Relaxed structures from a DFT study of these cases, among others:
- the reaction 1/2 F2(g) → F(surface) on initially bare Pd(111), after adsorbing 1.3 F per nm²
- the reaction F(g) → F(surface) on initially bare Pd(111), after adsorbing 1.3 F per nm²
- the reaction HF(g) → F(surface) + 1/2 H2(g) on initially bare Pd(111), after adsorbing 1.3 F per nm²
- the removal of one surface atom as Pd(g) on initially bare Pd(111), after adsorbing 1.3 F per nm²
- the removal of one surface atom as Pd(g) on bare Pd(111)
- the reaction 1/2 F2(g) → F(surface) on initially bare Pd(111), after adsorbing 3.8 F per nm²
- the reaction F(g) → F(surface) on initially bare Pd(111), after adsorbing 3.8 F per nm²
- the reaction HF(g) → F(surface) + 1/2 H2(g) on initially bare Pd(111), after adsorbing 3.8 F per nm²

They can include metastable forms and reference structures, such as a clean host or a free molecule. Learned potentials proposed many of the starting structures, and made any amorphous part.

The surface at one coverage (FPd60, net moment 24.8 μB), relaxed in r2SCAN+rVV10 with the first 24 atoms held:
61
Lattice="9.5295 0 0 -4.7647 8.2528 0 0 0 28" pbc="T T F"
Pd 3.176 0 2
Pd 7.941 0 2
Pd 0.794 1.376 2
Pd 5.559 1.376 2
Pd -1.588 2.751 2
Pd 3.176 2.751 2
Pd 0.794 4.126 2
Pd 5.559 4.126 2
Pd -1.588 5.502 2
Pd 3.177 5.502 2
Pd -3.971 6.877 2
Pd 0.794 6.877 2
Pd 1.588 0 4.246
Pd 6.353 0 4.246
Pd -0.794 1.376 4.246
Pd 3.971 1.376 4.246
Pd 1.588 2.751 4.246
Pd 6.353 2.751 4.246
Pd -0.794 4.126 4.246
Pd 3.971 4.126 4.246
Pd -3.176 5.502 4.246
Pd 1.588 5.502 4.246
Pd -0.794 6.877 4.246
Pd 3.971 6.877 4.246
Pd 0.003 0.005 6.488
Pd 2.381 1.373 6.485
Pd 7.147 1.376 6.481
Pd -0.001 2.748 6.485
Pd 4.768 2.751 6.485
Pd 2.383 4.126 6.482
Pd 7.141 4.126 6.488
Pd -0.001 5.504 6.485
Pd 4.768 5.502 6.485
Pd -2.382 6.877 6.481
Pd 2.381 6.88 6.485
Pd 0.003 8.248 6.488
Pd 7.944 0.004 8.713
Pd 5.56 1.371 8.713
Pd 3.176 2.752 8.713
Pd 7.937 2.752 8.713
Pd 0.796 4.127 8.713
Pd -1.592 5.501 8.714
Pd 3.176 5.501 8.713
Pd -3.969 6.882 8.713
Pd -1.585 8.249 8.713
Pd 0.803 1.391 8.753
Pd 5.541 4.127 8.753
Pd 0.804 6.862 8.753
Pd 6.355 0.018 10.97
Pd 3.978 1.364 10.953
Pd 8.72 1.369 10.97
Pd 1.56 2.701 10.977
Pd 6.367 2.742 10.97
Pd -0.807 4.126 10.954
Pd 4.029 4.127 10.977
Pd -3.162 5.512 10.97
Pd 1.56 5.552 10.978
Pd -0.809 6.885 10.97
Pd 3.978 6.89 10.953
Pd -3.174 8.236 10.97
F 2.384 4.128 12.489

The surface at one coverage (F3Pd60, net moment 26.1 μB), relaxed in r2SCAN+rVV10 with the first 24 atoms held:
63
Lattice="9.5295 0 0 -4.7647 8.2528 0 0 0 28" pbc="T T F"
Pd 3.176 0 2
Pd 7.941 0 2
Pd 0.794 1.376 2
Pd 5.559 1.376 2
Pd -1.588 2.751 2
Pd 3.176 2.751 2
Pd 0.794 4.126 2
Pd 5.559 4.126 2
Pd -1.588 5.502 2
Pd 3.177 5.502 2
Pd -3.971 6.877 2
Pd 0.794 6.877 2
Pd 1.588 0 4.246
Pd 6.353 0 4.246
Pd -0.794 1.376 4.246
Pd 3.971 1.376 4.246
Pd 1.588 2.751 4.246
Pd 6.353 2.751 4.246
Pd -0.794 4.126 4.246
Pd 3.971 4.126 4.246
Pd -3.176 5.502 4.246
Pd 1.588 5.502 4.246
Pd -0.794 6.877 4.246
Pd 3.971 6.877 4.246
Pd 0.004 0.007 6.49
Pd 2.374 1.375 6.49
Pd 7.147 1.375 6.479
Pd 0.004 2.743 6.49
Pd 4.769 2.758 6.49
Pd 2.382 4.126 6.479
Pd 7.139 4.126 6.49
Pd 0.004 5.509 6.49
Pd 4.769 5.494 6.49
Pd -2.382 6.877 6.479
Pd 2.374 6.877 6.49
Pd 0.004 8.245 6.49
Pd 7.94 0.002 8.703
Pd 5.562 1.375 8.702
Pd 7.94 2.748 8.703
Pd 3.175 2.753 8.702
Pd 0.797 4.126 8.702
Pd -1.59 5.504 8.702
Pd 3.175 5.499 8.703
Pd -3.967 6.877 8.702
Pd -1.589 8.25 8.703
Pd 0.794 1.375 8.823
Pd 5.559 4.126 8.823
Pd 0.794 6.877 8.823
Pd 3.971 1.376 10.923
Pd -0.794 4.127 10.923
Pd 3.971 6.877 10.923
Pd 1.576 0.022 10.985
Pd -0.768 1.376 10.986
Pd 1.576 2.73 10.985
Pd 6.341 2.773 10.985
Pd 3.997 4.126 10.986
Pd 1.576 5.524 10.985
Pd 6.341 5.481 10.985
Pd -0.768 6.878 10.985
Pd 1.576 8.231 10.985
F 7.148 1.377 12.512
F 2.383 4.128 12.512
F -2.381 6.879 12.512

The surface at one coverage (F4Pd60, net moment 26.3 μB), relaxed in r2SCAN+rVV10 with the first 24 atoms held:
64
Lattice="9.5295 0 0 -4.7647 8.2528 0 0 0 28" pbc="T T F"
Pd 3.176 0 2
Pd 7.941 0 2
Pd 0.794 1.376 2
Pd 5.559 1.376 2
Pd -1.588 2.751 2
Pd 3.176 2.751 2
Pd 0.794 4.126 2
Pd 5.559 4.126 2
Pd -1.588 5.502 2
Pd 3.177 5.502 2
Pd -3.971 6.877 2
Pd 0.794 6.877 2
Pd 1.588 0 4.246
Pd 6.353 0 4.246
Pd -0.794 1.376 4.246
Pd 3.971 1.376 4.246
Pd 1.588 2.751 4.246
Pd 6.353 2.751 4.246
Pd -0.794 4.126 4.246
Pd 3.971 4.126 4.246
Pd -3.176 5.502 4.246
Pd 1.588 5.502 4.246
Pd -0.794 6.877 4.246
Pd 3.971 6.877 4.246
Pd 0 -0.001 6.493
Pd 4.765 -0.001 6.492
Pd 2.382 1.375 6.487
Pd 7.147 1.375 6.487
Pd 0 2.75 6.487
Pd 4.765 2.75 6.487
Pd -2.382 4.126 6.492
Pd 2.382 4.126 6.492
Pd 0 5.501 6.487
Pd 4.765 5.501 6.487
Pd -2.382 6.877 6.487
Pd 2.382 6.877 6.487
Pd 3.166 -0.001 8.732
Pd 7.93 -0.001 8.732
Pd 0.8 1.384 8.732
Pd 5.564 1.384 8.732
Pd -1.583 2.741 8.732
Pd 3.182 2.741 8.732
Pd 0.783 4.126 8.732
Pd 5.548 4.126 8.732
Pd -1.583 5.51 8.732
Pd 3.182 5.511 8.732
Pd -3.965 6.867 8.732
Pd 0.8 6.867 8.732
Pd 6.395 0 10.958
Pd -0.814 1.41 10.959
Pd 3.951 1.411 10.959
Pd 1.569 2.715 10.958
Pd 6.334 2.716 10.959
Pd -0.752 4.126 10.958
Pd 4.013 4.126 10.958
Pd -3.196 5.537 10.959
Pd 1.569 5.537 10.958
Pd -0.813 6.842 10.959
Pd 3.952 6.842 10.958
Pd -3.134 8.252 10.959
F 0.003 0.001 12.477
F 4.767 0.001 12.477
F -2.379 4.127 12.477
F 2.386 4.127 12.477

The surface at one coverage (F6Pd60, net moment 26 μB), relaxed in r2SCAN+rVV10 with the first 24 atoms held:
66
Lattice="9.5295 0 0 -4.7647 8.2528 0 0 0 28" pbc="T T F"
Pd 3.176 0 2
Pd 7.941 0 2
Pd 0.794 1.376 2
Pd 5.559 1.376 2
Pd -1.588 2.751 2
Pd 3.176 2.751 2
Pd 0.794 4.126 2
Pd 5.559 4.126 2
Pd -1.588 5.502 2
Pd 3.177 5.502 2
Pd -3.971 6.877 2
Pd 0.794 6.877 2
Pd 1.588 0 4.246
Pd 6.353 0 4.246
Pd -0.794 1.376 4.246
Pd 3.971 1.376 4.246
Pd 1.588 2.751 4.246
Pd 6.353 2.751 4.246
Pd -0.794 4.126 4.246
Pd 3.971 4.126 4.246
Pd -3.176 5.502 4.246
Pd 1.588 5.502 4.246
Pd -0.794 6.877 4.246
Pd 3.971 6.877 4.246
Pd 0.002 -0.001 6.5
Pd 4.77 0.004 6.49
Pd 2.382 1.37 6.482
Pd 7.145 1.377 6.5
Pd 4.768 2.748 6.483
Pd 0 2.751 6.489
Pd 2.376 4.131 6.495
Pd 7.142 4.123 6.482
Pd 0.007 5.498 6.495
Pd 4.766 5.509 6.49
Pd -2.386 6.879 6.483
Pd 2.386 6.883 6.5
Pd 7.941 0 8.735
Pd 0.808 1.387 8.728
Pd 3.171 2.742 8.689
Pd -1.586 2.769 8.728
Pd 5.529 4.128 8.724
Pd -1.594 5.493 8.69
Pd 3.141 5.508 8.746
Pd 0.816 6.85 8.746
Pd -1.573 8.227 8.724
Pd 5.559 1.377 8.779
Pd 0.807 4.149 8.803
Pd -3.97 6.878 8.779
Pd 8.722 1.354 10.947
Pd 1.54 2.766 10.944
Pd -0.758 4.092 10.944
Pd 3.97 4.138 10.908
Pd -0.785 6.883 10.908
Pd 3.99 1.37 10.954
Pd 6.322 2.699 10.965
Pd 6.338 5.516 10.954
Pd 3.962 6.871 10.963
Pd -3.207 8.2 10.964
Pd 1.587 8.243 10.963
F 2.417 1.259 12.462
F 7.028 4.099 12.462
F 2.446 4.17 12.56
F 0.006 5.579 12.56
Pd 1.905 6.051 12.841
F 3.788 6.536 13.072
F 1.384 7.924 13.072

The surface at one coverage (F9Pd60, net moment 26.4 μB), relaxed in r2SCAN+rVV10 with the first 24 atoms held:
69
Lattice="9.5295 0 0 -4.7647 8.2528 0 0 0 28" pbc="T T F"
Pd 3.176 0 2
Pd 7.941 0 2
Pd 0.794 1.376 2
Pd 5.559 1.376 2
Pd -1.588 2.751 2
Pd 3.176 2.751 2
Pd 0.794 4.126 2
Pd 5.559 4.126 2
Pd -1.588 5.502 2
Pd 3.177 5.502 2
Pd -3.971 6.877 2
Pd 0.794 6.877 2
Pd 1.588 0 4.246
Pd 6.353 0 4.246
Pd -0.794 1.376 4.246
Pd 3.971 1.376 4.246
Pd 1.588 2.751 4.246
Pd 6.353 2.751 4.246
Pd -0.794 4.126 4.246
Pd 3.971 4.126 4.246
Pd -3.176 5.502 4.246
Pd 1.588 5.502 4.246
Pd -0.794 6.877 4.246
Pd 3.971 6.877 4.246
Pd 4.761 0.004 6.49
Pd 2.377 1.376 6.497
Pd 7.142 1.379 6.489
Pd -0.003 2.756 6.494
Pd 4.766 2.755 6.497
Pd 2.376 4.135 6.504
Pd 7.143 4.119 6.489
Pd 0.004 5.505 6.489
Pd 4.761 5.505 6.494
Pd -2.384 6.883 6.489
Pd 2.376 6.875 6.489
Pd -4.758 8.251 6.489
Pd 3.165 2.768 8.696
Pd 5.572 4.104 8.75
Pd -1.59 5.492 8.684
Pd 3.183 8.248 8.685
Pd 0.805 1.351 8.75
Pd 5.58 1.403 8.762
Pd 7.915 2.73 8.782
Pd 0.773 4.14 8.77
Pd 3.172 5.525 8.77
Pd -3.942 6.888 8.781
Pd 0.777 6.903 8.77
Pd -1.626 8.246 8.762
Pd 6.332 0.037 10.919
Pd -0.754 1.388 10.904
Pd 3.974 1.368 10.855
Pd 1.604 2.733 10.924
Pd -0.875 4.015 10.93
Pd 3.977 4.102 10.924
Pd 6.321 5.472 10.903
Pd -0.818 6.914 10.919
Pd 4.107 6.891 10.93
Pd 1.631 5.427 10.994
F 0.362 0.162 12.414
F 6.826 3.894 12.413
F -0.018 5.333 12.393
F 2.537 6.809 12.393
F 6.865 1.225 12.672
F -2.11 7.047 12.674
Pd 2.206 0.682 12.914
Pd 5.453 2.557 12.914
F 1.617 2.532 13.057
F 4.147 3.992 13.057
F 4.097 1.158 13.515

The surface at one coverage (F12Pd60, net moment 26.4 μB), relaxed in r2SCAN+rVV10 with the first 24 atoms held:
72
Lattice="9.5295 0 0 -4.7647 8.2528 0 0 0 28" pbc="T T F"
Pd 3.176 0 2
Pd 7.941 0 2
Pd 0.794 1.376 2
Pd 5.559 1.376 2
Pd -1.588 2.751 2
Pd 3.176 2.751 2
Pd 0.794 4.126 2
Pd 5.559 4.126 2
Pd -1.588 5.502 2
Pd 3.177 5.502 2
Pd -3.971 6.877 2
Pd 0.794 6.877 2
Pd 1.588 0 4.246
Pd 6.353 0 4.246
Pd -0.794 1.376 4.246
Pd 3.971 1.376 4.246
Pd 1.588 2.751 4.246
Pd 6.353 2.751 4.246
Pd -0.794 4.126 4.246
Pd 3.971 4.126 4.246
Pd -3.176 5.502 4.246
Pd 1.588 5.502 4.246
Pd -0.794 6.877 4.246
Pd 3.971 6.877 4.246
Pd 9.522 0.01 6.482
Pd 2.377 1.367 6.475
Pd 7.145 1.388 6.474
Pd 4.763 2.747 6.486
Pd -0.01 2.766 6.492
Pd -2.376 4.13 6.478
Pd 2.378 4.128 6.499
Pd 0.003 5.508 6.493
Pd 4.78 5.506 6.499
Pd -2.384 6.878 6.499
Pd 2.386 6.864 6.499
Pd 0.012 8.246 6.49
Pd 3.157 0.004 8.74
Pd 5.543 1.342 8.739
Pd 0.816 1.399 8.722
Pd 3.189 2.772 8.719
Pd 5.548 4.114 8.724
Pd -1.618 5.489 8.725
Pd 3.219 5.5 8.748
Pd -3.981 6.942 8.748
Pd 3.157 8.235 8.7
Pd 7.924 2.728 8.756
Pd 0.777 4.115 8.766
Pd 0.78 6.84 8.763
F -4.201 7.529 10.845
Pd 8.766 1.25 10.901
Pd 3.944 1.285 10.885
Pd 1.52 2.713 10.92
Pd 6.389 2.736 10.923
F 3.76 5.309 10.859
Pd -0.82 6.837 10.935
Pd 1.601 8.23 10.948
Pd -0.842 4.111 10.999
Pd 6.209 5.445 10.983
Pd 1.542 5.529 11.003
F 2.28 1.194 12.101
F 4.805 2.617 12.481
F 2.194 4.028 12.614
F -0.483 1.049 12.951
F -1.217 7.049 12.983
F 2.018 7.765 12.964
F -1.25 4.327 13.096
Pd 4.024 4.204 13.37
Pd 3.882 7.486 13.537
Pd -2.531 5.738 13.563
F -3.759 7.193 14.126
F 5.771 4.378 14.279
F 3.345 5.765 14.331

The surface at one coverage (F18Pd60, net moment 22.1 μB), relaxed in r2SCAN+rVV10 with the first 24 atoms held:
78
Lattice="9.5295 0 0 -4.7647 8.2528 0 0 0 28" pbc="T T F"
Pd 3.176 0 2
Pd 7.941 0 2
Pd 0.794 1.376 2
Pd 5.559 1.376 2
Pd -1.588 2.751 2
Pd 3.176 2.751 2
Pd 0.794 4.126 2
Pd 5.559 4.126 2
Pd -1.588 5.502 2
Pd 3.177 5.502 2
Pd -3.971 6.877 2
Pd 0.794 6.877 2
Pd 1.588 0 4.246
Pd 6.353 0 4.246
Pd -0.794 1.376 4.246
Pd 3.971 1.376 4.246
Pd 1.588 2.751 4.246
Pd 6.353 2.751 4.246
Pd -0.794 4.126 4.246
Pd 3.971 4.126 4.246
Pd -3.176 5.502 4.246
Pd 1.588 5.502 4.246
Pd -0.794 6.877 4.246
Pd 3.971 6.877 4.246
Pd 2.383 1.376 6.471
Pd 7.156 1.382 6.486
Pd 4.766 2.75 6.47
Pd 0.009 2.757 6.496
Pd -2.381 4.125 6.474
Pd 2.385 4.13 6.485
Pd 0.017 5.501 6.491
Pd 4.762 5.502 6.502
Pd -2.39 6.883 6.471
Pd 2.381 6.87 6.489
Pd 0.008 8.242 6.463
Pd 4.761 8.244 6.494
Pd 0.777 1.377 8.715
Pd 5.5 1.407 8.702
Pd 3.132 2.743 8.718
Pd 7.92 2.743 8.743
Pd 5.543 4.119 8.721
Pd -1.607 5.481 8.685
Pd -1.612 8.233 8.704
Pd 3.156 8.25 8.707
Pd 0.768 4.16 8.782
Pd 3.153 5.509 8.756
Pd 0.731 6.929 8.767
Pd 5.56 6.86 8.774
F 0.999 1.002 10.948
F -1.235 2.936 10.946
F 5.613 3.839 10.919
F -3.6 6.629 10.943
F 3.04 8.169 10.851
Pd 5.683 0.24 11.021
F 3.178 5.483 10.986
Pd 3.257 0.771 11.117
Pd 1.034 5.785 11.115
Pd -1.415 6.29 11.077
Pd 0.984 3.215 11.175
Pd 3.465 3.353 11.199
Pd 7.136 3.933 12.198
Pd 4.681 7.876 12.222
F 5.855 1.911 12.595
F 1.264 2.305 13.173
F -1.094 6.413 13.19
F 8.039 0.726 13.423
F -0.763 3.894 13.386
F 3.72 6.434 13.404
F 5.879 4.796 13.488
F -3.134 7.955 13.484
Pd 6.141 0.365 13.748
Pd 2.783 1.251 13.75
Pd 3.909 4.563 13.785
Pd 0.457 5.428 13.814
F 4.027 2.695 14.339
F 4.283 0.195 14.433
F 2.029 4.401 14.434
F 1.518 6.895 14.679

The surface at one coverage (F24Pd60, net moment 20.4 μB), relaxed in r2SCAN+rVV10 with the first 24 atoms held:
84
Lattice="9.5295 0 0 -4.7647 8.2528 0 0 0 28" pbc="T T F"
Pd 3.176 0 2
Pd 7.941 0 2
Pd 0.794 1.376 2
Pd 5.559 1.376 2
Pd -1.588 2.751 2
Pd 3.176 2.751 2
Pd 0.794 4.126 2
Pd 5.559 4.126 2
Pd -1.588 5.502 2
Pd 3.177 5.502 2
Pd -3.971 6.877 2
Pd 0.794 6.877 2
Pd 1.588 0 4.246
Pd 6.353 0 4.246
Pd -0.794 1.376 4.246
Pd 3.971 1.376 4.246
Pd 1.588 2.751 4.246
Pd 6.353 2.751 4.246
Pd -0.794 4.126 4.246
Pd 3.971 4.126 4.246
Pd -3.176 5.502 4.246
Pd 1.588 5.502 4.246
Pd -0.794 6.877 4.246
Pd 3.971 6.877 4.246
Pd 2.38 1.383 6.501
Pd 7.145 1.382 6.495
Pd 4.757 2.746 6.451
Pd 0.002 2.754 6.475
Pd -2.368 4.12 6.454
Pd 2.388 4.126 6.497
Pd 0.016 5.495 6.461
Pd 4.768 5.507 6.479
Pd -2.386 6.886 6.477
Pd 2.393 6.88 6.475
Pd -0.012 8.241 6.475
Pd 4.76 8.242 6.487
Pd 5.562 4.134 8.63
Pd -1.577 5.503 8.64
Pd 0.808 1.386 8.688
Pd 5.568 1.376 8.687
Pd 0.832 4.123 8.741
Pd 0.8 6.871 8.688
Pd 3.158 0.019 8.78
Pd 7.932 0.009 8.761
Pd -1.562 2.756 8.787
Pd 3.203 2.763 8.79
Pd 3.194 5.506 8.758
Pd 5.551 6.878 8.764
F 5.813 3.81 10.718
F -1.315 5.639 10.705
F 0.263 1.166 10.822
F 4.904 1.033 10.875
F -3.69 6.732 10.946
F 1.127 6.708 10.883
F 0.792 3.995 10.96
Pd 6.613 0.198 11.449
Pd 4.019 2.955 11.38
Pd 1.845 0.2 11.542
Pd -0.804 2.924 11.533
F 3.446 4.978 11.782
F 3.574 7.662 12.013
Pd -2.442 4.8 12.077
F 7.168 1.918 12.18
F 2.398 1.971 12.165
F -1.296 7.618 12.343
Pd 0.978 5.423 12.597
Pd 3.672 6.215 13.357
F 6.033 3.993 13.592
Pd -1.311 6.164 13.728
F 5.058 1.234 13.855
F 0.349 1.317 13.904
F 1.168 3.963 14.046
F -3.455 6.991 14.116
F 1.075 6.842 14.191
Pd 4.412 3.038 14.269
Pd 6.692 0.315 14.527
Pd -0.465 3.006 14.492
Pd 2.015 0.481 14.664
F 3.719 4.808 14.725
F 3.552 7.516 14.891
F 7.442 2.055 15.105
F -1.253 4.712 15.09
F 2.86 2.212 15.185
F -1.216 7.734 15.292
